1. CsCuS in Cmcm, P substituting for S, 1 in 12: r2SCAN net spin moment of the cell 1 μB, largest spin moment on one atom 0.282 μB
2. MoZnInF6 in P312, no. 149, neutral Cu_i, 27-atom supercell, referenced to the pure elements: PBEsol formation energy 3.16 eV
3. Ga5As3Sb2 in I-4m2, no. 119, (100) slab, film 6.2 angstroms in thickness: HISS calculated band gap 0.67 eV; vs observed: GaAs0.6Sb0.4 (alloy, F-43m): band gap 0.95 eV (298 K, E0 transition; flash-evaporated films and bulk samples, optical measurement)
4. Sr12Ag2MgIn in Cmmm: PBEsol (remark: doubtful: it relaxed to a cell whose proportions differ from the given one's by over 8%) density of states within about 0.4 eV of the Fermi level 1.010 states/eV per atom, energy of mixing from Sr6AgIn and Sr6AgMg in the I4/mmm structure -1.108 meV/atom
5. Pd3AuZn in C2/c, (001) surface, 4.5 Å film: PBEsol density of states within about 0.2 eV of the Fermi level 0.583 states/eV per atom
6. GeSi3C3Sn in P1, N substituting for C (site 6 of 6), 1 in 12: r2SCAN+SOC density of states within about 0.4 eV of the Fermi level 0.142 states/eV per atom
7. HfZrCSi in P4/mmm, no. 123, (110) slab, film 10.0 angstroms in thickness: PBEsol calculated band gap 0.00 eV
8. inverse perovskite Sm3InN, Tl_In, substitution level 1/8: HSEsol net spin moment of the cell 129.9 μB, largest spin moment on one atom 5.195 μB
9. Ni8In in I4/mmm, no. 139: BEEF-vdW (remark: doubtful: it includes the strain energy of another functional's geometry) formation energy 0.02 eV per atom
10. SnGe2Te3 in Cm, no. 8, Li_Ge (site 4 of 4), substitution level 1/12: r2SCAN lattice constant a 7.813 Å, lattice constant b 4.268 Å, lattice constant c 21.10 Å, mean distance from the doped site to its 6 nearest neighbours 3.081 Å, change in volume per atom -1.701 %
11. ScCu5 in P6/mmm, Pd substituting for Cu (6-fold site), 6.67% Pd: HSEsol density of states within about 0.4 eV of the Fermi level 0.389 states/eV per atom
12. Ag2B2TeSe3 in P1, no. 1: r2SCAN density 6.172 g/cm³, mean distance to the nearest neighbour 2.244 Å, lattice constant a 5.888 Å, lattice constant b 6.098 Å, lattice constant c 10.54 Å, mean distance from Te to its 2 nearest neighbours 2.304 Å